Simulation summary

P at the Σ7 (21-30)[0001] symmetric tilt grain boundary in hcp Ru (substituting for Ru, 3.28 solute atoms per nm²) was studied in r²SCAN + Landauer transport (remark: this method missed its lab check on pure metals' clean boundaries; the solute changed the boundary's structure; may not be converged), where its specific resistance added to the clean boundary's equals 0.253 fΩ m², its specific resistance equals 0.829 fΩ m², its mean electron reflection probability equals 54.8 % and its Landauer conductance per area equals 0.6614 ×10¹⁵ S/m².

C at the Σ5 (001) twist grain boundary in bcc Mo (interstitial, 1.01 solute atoms per nm²) was studied in LAK + Landauer transport (remark: the same calculation in r2SCAN missed its lab check on pure metals' clean boundaries; may not be converged), where its specific resistance added to the clean boundary's equals 0.040 fΩ m², its specific resistance equals 1.23 fΩ m², its mean electron reflection probability equals 59.6 % and its Landauer conductance per area equals 0.4833 ×10¹⁵ S/m².

Within r²SCAN + Landauer transport, F at the Σ11 (113)[1-10] STGB in fcc Cu (substituted for Cu, areal solute concentration 3.14 atoms/nm²) (remark: this method missed its lab check on pure metals' clean boundaries; may not be converged) is found to have a specific resistance added to the clean boundary's of 0.312 fΩ m², a specific resistance of 0.377 fΩ m², a mean electron reflection probability of 30.0 % and a Landauer conductance per area of 0.7942 ×10¹⁵ S/m².

tungsten replacing nickel at a Σ5 (310)[001] symmetrical tilt boundary in CsCl-structured NiAl (solute coverage 1.29 atoms/nm²) was studied in r²SCAN + Landauer transport (remark: this method missed its lab check on pure metals' clean boundaries; may not be converged), where its specific resistance added to the clean boundary's equals 0.325 fΩ m², its specific resistance equals 0.900 fΩ m², its mean electron reflection probability equals 47.4 % and its Landauer conductance per area equals 0.5266 ×10¹⁵ S/m².

Si substituting for Co at the asymmetric 61.9° grain boundary (1 -5 5)/(-7 -1 1) (Σ17) in fluorite CoSi2 (lowest-energy candidate structure, antisites per unit area: 1.98 nm⁻²) was studied in PBEsol + Landauer transport (remark: the same calculation in r2SCAN missed its lab check on pure metals' clean boundaries; includes any change in the boundary's own structure; a lower structure may exist; may not be converged), where its specific resistance added to the clean boundary's equals -1.274 fΩ m².

the B impurity in the coherent twin boundary (Σ3 [1-10](111) symmetric tilt) of FCC Ir (interstitial segregant, 3.12 atoms/nm² of boundary) was studied in LAK + Landauer transport (remark: the same calculation in r2SCAN missed its lab check on pure metals' clean boundaries; the solute hardly binds there; the solute's site lies off the boundary plane; may not be converged), where its specific resistance added to the clean boundary's equals 0.0787 fΩ m², its specific resistance equals 0.178 fΩ m², its mean electron reflection probability equals 24.9 % and its Landauer conductance per area equals 1.396 ×10¹⁵ S/m².

Within LAK + Landauer transport, the N impurity in the coherent twin boundary (Σ3 [1-10](111) symmetric tilt) of FCC Rh (interstitial segregant, 1.33 atoms/nm² of boundary) (remark: the same calculation in r2SCAN missed its lab check on pure metals' clean boundaries; the solute hardly binds there; the solute's site lies off the boundary plane; may not be converged) is found to have a specific resistance added to the clean boundary's of 0.0446 fΩ m², a specific resistance of 0.112 fΩ m², a mean electron reflection probability of 20.0 % and a Landauer conductance per area of 1.791 ×10¹⁵ S/m².

RuAl (CsCl-type) Σ9[1-10](221) STGB with Cl on Al sites (solute coverage 3.75 atoms/nm²) was studied in PBEsol + Landauer transport (remark: the same calculation in r2SCAN missed its lab check on pure metals' clean boundaries; may not be converged), where its specific resistance added to the clean boundary's equals 0.673 fΩ m², its specific resistance equals 1.49 fΩ m², its mean electron reflection probability equals 67.3 % and its Landauer conductance per area equals 0.4510 ×10¹⁵ S/m².

Within LAK + Landauer transport, Ti substituting for Cu at the (112)[1-10] symmetric tilt grain boundary in θ-CuAl2 (1.21 solute atoms per nm²) (remark: the same calculation in r2SCAN missed its lab check on pure metals' clean boundaries; may include another fault beside the boundary; a lower structure may exist; may not be converged) is found to have a specific resistance added to the clean boundary's of 0.204 fΩ m², a specific resistance of 0.816 fΩ m², a mean electron reflection probability of 44.3 % and a Landauer conductance per area of 0.5427 ×10¹⁵ S/m².